DFT results

formula, system, theory, remark, result
"free-standing HfO2 slab (parent phase: antipolar orthorhombic Pbca, orientation: (011), cation layers: 12)", "Miller indices referred to a 10.0 × 5.2 × 5.0 Å cell, clean surface", r²SCAN+rVV10, not checked against measurements, "distance between cation planes 1 and 2, counting inward from the surface (average of top and bottom faces) 1.615 Å; distance between cation planes 2 and 3, counting inward from the surface (average of top and bottom faces) 1.882 Å; distance between cation planes 3 and 4, counting inward from the surface (average of top and bottom faces) 1.812 Å; distance between cation planes 4 and 5, counting inward from the surface (average of top and bottom faces) 1.815 Å; distance between cation planes 5 and 6, counting inward from the surface (average of top and bottom faces) 1.807 Å; distance between cation planes 6 and 7, counting inward from the surface (average of top and bottom faces) 1.816 Å"
a free-standing (110) film of 8 cation layers cut from monoclinic (P21/c) ZrO2, with 1 × (3 O replaced by 2 N) on each face per 39 Å² cell, r²SCAN+rVV10, not checked against measurements, "distance between cation planes 1 and 2, counting inward from the surface (average of top and bottom faces) 1.464 Å; distance between cation planes 2 and 3, counting inward from the surface (average of top and bottom faces) 2.066 Å; distance between cation planes 3 and 4, counting inward from the surface (average of top and bottom faces) 1.558 Å; distance between cation planes 4 and 5, counting inward from the surface (average of top and bottom faces) 2.108 Å"
"free-standing Hf0.5Zr0.5O2 slab (parent phase: polar orthorhombic Pca21, orientation: (111), cation layers: 6)", "adsorbate-free, polar along c, Hf and Zr ordered in alternate layers", r²SCAN+rVV10, not checked against measurements, "cation interlayer distance d_1,2, counted from the positive polar face 2.951 Å; cation interlayer distance d_2,3, counted from the positive polar face 2.963 Å; cation interlayer distance d_3,4, counted from the positive polar face 2.963 Å; cation interlayer distance d_4,5, counted from the positive polar face 2.958 Å; cation interlayer distance d_5,6, counted from the positive polar face 2.950 Å"